Computed values

Rh(111) with 4.0 Cl/nm² on the terrace, etch step *RhCl2 + *Cl → RhCl3(g) (the Rh is an adatom, and takes Cl from the terrace), 0.99 nm² supercell / RPBE//r2SCAN+rVV10 (remark: not checked against measurements; its electronic state is in doubt; r2SCAN+rVV10's magnetism here may be an artefact; the open-shell product is less sure) / reaction energy including product desorption 2.76 eV / product desorption energy 2.54 eV / product desorption energy, starting from its lowest-energy adsorption mode found 2.73 eV
the reaction WHOF3* + H* → WOF3* + H2* on W(110) / optB88-vdW//rev-vdW-DF2 (remark: this method puts whole depositions too far uphill) / ΔE of reaction with adsorbates at infinite separation 0.05 eV
hydroxylated monoclinic ZrO2(-111), with 4.5 bridging OH per nm², reaction O-[C3H9Si]* + Zr(NMe2)4 → O-Zr(NMe2)3* + [C3H9Si]NMe2 (Zr(NMe2)4 = tetrakis(dimethylamido)zirconium) at a full inhibitor layer of (dimethylamino)trimethylsilane (bound by SiMe3(NMe2) + H* → SiC3H9* + C2H7N; 3.0 per nm²), less one molecule per cell,, 1.33 nm² cell / rev-vdW-DF2//r2SCAN+rVV10 (remark: not checked against measurements) / reaction energy from the separated reactants to the adsorbed products 0.10 eV / reaction energy including product desorption, relative to the separated reactants -0.29 eV
surface reaction NH3* + F* ⟶ NH2* + HF* on the Ru(0001) slab / r2SCAN+rVV10//rev-vdW-DF2 (remark: not checked against measurements) / ΔE of reaction with adsorbates at infinite separation 0.71 eV
SiClN(CH3)2(ads) → SiN(CH3)2(ads) + Cl(ads) on Si-terminated IrSi(011) (axes b < a < c) / r2SCAN+rVV10//rev-vdW-DF2 (remark: not checked against measurements) / ΔE of reaction with adsorbates at infinite separation 0.46 eV
clean Mo(110), reaction [O]* + MoO2Cl2 → Cl* + [O]MoO2Cl* at a full inhibitor layer of pivalic acid (bound by tBuCOOH → C5H9O* + O* + ½ H2; 2.6 per nm²), surface cell area 1.54 nm² / r2SCAN+rVV10 (remark: not checked against measurements) / reaction energy from the separated reactants to the adsorbed products -1.38 eV / reaction energy including product desorption, relative to the separated reactants 3.02 eV
reaction Ru(tmm)(CO)* → Ru(CO)* + tmm* on Al-terminated RuAl(100), tmm: trimethylenemethane / optB88-vdW//rev-vdW-DF2 (remark: this method puts whole depositions too far uphill) / ΔE of reaction with adsorbates at infinite separation -0.12 eV
α-cristobalite SiO2(101) with surface densities of 2.4 × 10^14 cm⁻² OSiMe3 and 2.4 × 10^14 cm⁻² OH, etch step (*O)Si(CH3)3 + FNO(g) → (*O)SiF(CH3)2 + CH3(NO)(g) (FNO replacing CH3), 1.63 nm² supercell / ωB97M-V//r2SCAN+rVV10 with a CCSD(T) cluster correction (remark: not checked against measurements; a structure isn't fully relaxed) / E(adsorbed products) − E(separated reactants) -2.56 eV
NHN* → NH* + N* on the Hf/N-terminated HfN(100) surface / optB88-vdW//rev-vdW-DF2 (remark: not checked against measurements; the program warned about an electronic state) / ΔE of reaction with adsorbates at infinite separation -0.02 eV
PO_ads → O_ads + P_ads on CoAl(110), Al/Co-terminated / r2SCAN+rVV10//rev-vdW-DF2 (remark: not checked against measurements; the slab's lower magnetic state isn't used) / ΔE of reaction with adsorbates at infinite separation -0.55 eV
CH2CHCHCO(a) → CH2CHCH(a) + CO(a) on the iridium (211) surface / optB88-vdW//rev-vdW-DF2 (remark: not checked against measurements) / ΔE of reaction with adsorbates at infinite separation -1.12 eV
otherwise clean Si(001) surface in its 2×1 reconstruction under −3.0% in-plane strain, reaction SiH2* → SiH* + H* (decomposition of an adsorbed fragment; the group's H moves to a surface Si atom that is bonded to its site) bridging neighbouring atoms of two dimers in one row (Si and Si), 2.22 nm² supercell / RPBE//r2SCAN+rVV10 (remark: not checked against measurements; a state with two lone dangling bonds may have a lower, spin-polarized form; its electronic state is in doubt) / reaction energy ΔE 0.09 eV
dissociation of COH* into CO* and H* on Si-terminated hexagonal MoSi2(10-11) / RPBE//rev-vdW-DF2 (remark: not checked against measurements) / ΔE of reaction with adsorbates at infinite separation -1.03 eV
GaN (0001) face covered with adsorbed hydrogen, reaction H(g) + H* → H2(g) (abstraction by a radical) at a surface Ga atom, three-quarters of the surface atoms H-terminated, A = 1.05 nm² per cell / r2SCAN+rVV10 (remark: not checked against measurements) / E_rxn (separated products vs. separated reactants) -1.10 eV / reaction energy excluding product desorption (separated reactants to adsorbed products) -1.34 eV / desorption energy of the gaseous product 0.24 eV
Al2O3 in the amorphous state, reaction Al-O + H2 → Al-H + H-O of one molecule with one Al-O bond, representative scissile bond of 1.83 Å, attacked Al center 5-fold coordinated by O, departing O 3-fold by Al, angled 98° and 107° from that bond / r2SCAN+rVV10 (remark: this method missed its lab check on reaction energies; a learned potential made the glass; other bonds change too; the search is unsure in glasses with a metal) / ΔEr with respect to the isolated gas molecule and the empty glass host (exothermic if < 0) 1.60 eV
the reaction SiCl3CH3* → CH3* + SiCl3* on Si-terminated TaSi2(10-12) / RPBE//rev-vdW-DF2 (remark: not checked against measurements) / ΔE of reaction with adsorbates at infinite separation 0.04 eV
a-Si3N4 surface bearing 4.3 NH2 groups and 4.3 NH groups per nm², reaction N-H* + MoO2Br2 → N-MoOBr2(OH)*, surface cell area 1.16 nm² / ωB97M-V//r2SCAN+rVV10 (remark: not checked against measurements; its edge-sharing tetrahedra may be unusually reactive; one patch of a glass that a learned potential made; the product is barely a minimum; the slab has a lower form) / reaction energy from the separated reactants to the adsorbed products -0.68 eV
the reaction Ti(N(CH3)2)Cl2* → TiCl2* + N(CH3)2* on Al-terminated Al3Ti(110) / rev-vdW-DF2 (remark: this method puts whole depositions too far uphill) / ΔE of reaction with adsorbates at infinite separation 0.17 eV
the reaction Ni(iPr-dad)2* → Ni(CH3CH(CH2)NCHCHNCH(CH3)CH3)(iPr-dad)* + H* on Ni-terminated δ-Ni2Si(100) (axes b < a < c), iPr-dad: 1,4-diisopropyl-1,4-diazabutadiene / RPBE//rev-vdW-DF2 (remark: this method puts whole depositions too far uphill) / ΔE of reaction with adsorbates at infinite separation -0.04 eV
fluorosilicate glass (SiOF) with 7% F (modelled as Si36F8O68), reaction Si-F + HBr → Si-Br + HF of one molecule with one Si-F bond, at one 1.58 Å bond picked for a low product, with the attacked Si bonded to 1 F and 3 O, and the leaving F to 1 Si / r2SCAN on r2SCAN+rVV10 geometries (remark: the same calculation in r2SCAN+rVV10 missed its lab check on reaction energies; the glass is a bond-switching model) / E_products − E_reactants (free molecule and empty glass as reactants, byproduct removed to the gas phase) 0.63 eV
otherwise H-covered diamond(001)-2×1, reaction CH3* → CH2* + H* (decomposition of an adsorbed fragment; the group's H moves to a surface C atom that is bonded to its site) at the two atoms of one dimer (C-CH3 and bare C), 1.01 nm² cell / ωB97M-V//r2SCAN+rVV10 (remark: not checked against measurements) / reaction energy ΔE -0.28 eV
conversion of cyclo[CCHCHCHCH]* to cyclo[CCCHCHCH]* + H* over PtSi(011) (Si-terminated, axes chosen so that b < a < c) / RPBE//rev-vdW-DF2 (remark: not checked against measurements) / ΔE of reaction with adsorbates at infinite separation -0.06 eV
cyclo[C(CH2CH3)(SiCl3)CHCHCHCH](ad) → C2H5C5H4(ad) + SiCl3(ad) step on the mixed Ru/Si termination of CsCl-type RuSi(110) / RPBE//rev-vdW-DF2 (remark: not checked against measurements) / ΔE of reaction with adsorbates at infinite separation -1.14 eV
clean Cu(111), reaction RuO4 → RuO3* + O* at a full inhibitor layer of trichloro(propyl)silane (bound by Si(nPr)Cl3 → SiC3H7Cl2* + Cl*; 2.0 per nm²), surface cell area 1.48 nm² / optB88-vdW//r2SCAN+rVV10 (remark: not checked against measurements; the inhibitors move aside, over an unknown barrier) / reaction energy from the separated reactants to the adsorbed products -3.29 eV